Computed values

An O atom (bonded to 1 In, 1 Ga and 2 Zn; 3.89 Å from the defect) at interstitial H (charge -1; as H on metal; nearest metals Ga at 1.6 Å, Zn at 1.8 Å, Zn at 2.9 Å, Zn at 3.2 Å and Zn at 3.3 Å) in amorphous InGaZnO4 was studied in DFT (r2SCAN) (remark: not checked against measurements; a learned potential made the glass; the structure isn't a minimum in HSE06; usually not the lowest form at this charge; without the cell's charged background, about 0.2 eV higher per unit of positive charge; with the core hole its sign may differ), where its initial-state ΔBE(O 1s) vs. the O mean in the defect-free film equals 0.05 eV and its initial-state O 1s core-level binding energy shift relative to the same atom in the defect-free structure equals 0.01 eV.